First-principles data

Task: estimate the PBEsol + transition-state theory with r2SCAN vibrations result for cubic Al2Y (space group Fd-3m, no. 227) (0.2 at.% excess Y) (remark: the same calculation in r2SCAN missed its lab check on diffusion in compounds; a lower path may exist).
Answer: Arrhenius activation energy of the Y net-transport diffusion coefficient (not the tracer one) at 300 °C 1.95 eV, log10 of the mass-transport (non-tracer) diffusion coefficient of Y in cm²/s at 100 °C -31.2, log10 of the mass-transport (non-tracer) diffusion coefficient of Y in cm²/s at 300 °C -22.0 and log10 of the mass-transport (non-tracer) diffusion coefficient of Y in cm²/s at 400 °C -19.4

Task: estimate the PBEsol + transition-state theory with r2SCAN vibrations result for hexagonal Al3Y (space group P6_3/mmc, no. 194) (stoichiometric crystal) (remark: the same calculation in r2SCAN missed its lab check on diffusion in compounds; a lower path may exist).
Answer: Ea(Y, ∥ c, 300 °C) for net transport, non-tracer 4.54 eV, log₁₀ of the c-axis Y diffusivity for net mass transport (not the tracer diffusivity) in cm²/s at 100 °C -59.1, log₁₀ of the c-axis Y diffusivity for net mass transport (not the tracer diffusivity) in cm²/s at 300 °C -37.7 and log₁₀ of the c-axis Y diffusivity for net mass transport (not the tracer diffusivity) in cm²/s at 400 °C -31.7